{"formula": "an adlayer of CHC on N/Ti-terminated TiN(100)", "case": "1.07 nm² cell", "xc": "rev-vdW-DF2", "remark": "not checked against measurements; at best metastable in rev-vdW-DF2", "average formation energy per adsorbed species at 10.2 per square nanometre, relative to CH4 and H2 in the gas phase [eV]": 4.61}
{"formula": "layer of adsorbed NH on Si-terminated TiSi(210) (lattice parameters b < c < a)", "case": "A = 0.97 nm²", "xc": "optB88-vdW//rev-vdW-DF2", "remark": "not checked against measurements", "average formation energy per adsorbed species at 1.0 per square nanometre, relative to NH3 and H2 in the gas phase [eV]": -1.00, "average formation energy per adsorbed species at 4.1 per square nanometre, relative to NH3 and H2 in the gas phase [eV]": -0.92, "average formation energy per adsorbed species at 6.2 per square nanometre, relative to NH3 and H2 in the gas phase [eV]": -0.79, "average formation energy per adsorbed species at 8.2 per square nanometre, relative to NH3 and H2 in the gas phase [eV]": -0.76, "average formation energy per adsorbed species at 9.2 per square nanometre, relative to NH3 and H2 in the gas phase [eV]": -0.68, "average formation energy per adsorbed species at 10.3 per square nanometre, relative to NH3 and H2 in the gas phase [eV]": -0.62}
{"formula": "an adlayer of CH on Si-terminated C54-TiSi2(111)", "case": "1.36 nm² cell", "xc": "optB88-vdW//rev-vdW-DF2", "remark": "not checked against measurements; the surface itself rearranges; at best metastable in rev-vdW-DF2", "average formation energy per adsorbed species at 12.5 per square nanometre, relative to CH4 and H2 in the gas phase [eV]": 1.65}
{"formula": "an adlayer of atomic H on Al/Sc-terminated Al3Sc(111)", "case": "1.16 nm² cell", "xc": "optB88-vdW//rev-vdW-DF2", "remark": "not checked against measurements", "E_f per adsorbate at 23.2 nm⁻² (average, referenced to H2(g)) [eV]": 0.01}
{"formula": "silicon adlayer on silicon-terminated Mo3Si(110)", "case": "A = 1.35 nm²", "xc": "rev-vdW-DF2", "remark": "not checked against measurements", "average formation energy per adsorbed species at 17.7 per square nanometre, relative to SiH4 and H2 in the gas phase [eV]": -0.18}
{"formula": "CH3C on W(110)", "case": "A = 1.14 nm²", "xc": "r²SCAN+rVV10//rev-vdW-DF2", "remark": "the surface itself rearranges; at best metastable in rev-vdW-DF2; a forced packing, past saturation", "average formation energy per adsorbed species at 12.3 per square nanometre, relative to CH4 and H2 in the gas phase [eV]": 2.15}
{"formula": "adsorbed layer of CN on Al-terminated RuAl(100)", "case": "A = 1.07 nm²", "xc": "rev-vdW-DF2", "remark": "not checked against measurements; the surface itself rearranges; at best metastable in rev-vdW-DF2; may be far too high, as forms that rebuild the surface were set aside", "integral formation energy per adsorbate at 11.2 nm⁻² coverage, vs. CH4(g), NH3(g) and H2(g) [eV]": 2.66}
{"formula": "an adlayer of CH3C on N-terminated ε-TaN(10-11)", "case": "1.12 nm² cell", "xc": "RPBE//rev-vdW-DF2", "remark": "not checked against measurements; the surface itself rearranges; lies above a mixture of thinner and denser layers in rev-vdW-DF2", "average formation energy per adsorbed species at 8.0 per square nanometre, relative to CH4 and H2 in the gas phase [eV]": 2.87}